DFT results

1. amorphous InGaZnO4 (cooled at 270 K/ps), O atom (bonded to 1 In and 2 Ga; 3.91 Å from the defect) at interstitial H (charge -1; as H on metal; nearest metals Ga at 1.7 Å, In at 2.0 Å, In at 2.7 Å, Ga at 3.1 Å and Ga at 3.1 Å): LAK on r²SCAN geometries (remark: such values missed their lab check; a learned potential made the glass; usually not the lowest form at this charge) electric quadrupole coupling constant C_Q of the O-17 nucleus 5.46 MHz
2. a free-standing (111) film of 3 cation layers cut from cubic P-43m HfO2, bare, held to its symmetry: r²SCAN+rVV10 (remark: not checked against measurements; keeps its phase only while its symmetry is held; the k-mesh can miss a band edge) ionization potential (IP) at the face with the higher vacuum level 7.10 eV, ionization potential (IP) at the face with the lower vacuum level 7.07 eV, electron affinity χ on the side with the higher vacuum level 2.45 eV, electron affinity relative to the lower of the film's two vacuum levels 2.43 eV, calculated bandgap energy (counting any surface states) 4.64 eV